{"formula": "NaLi2TaO4", "sg": "Pmn21, no. 31", "xc": "r²SCAN", "energy of formation [eV/atom]": -2.6}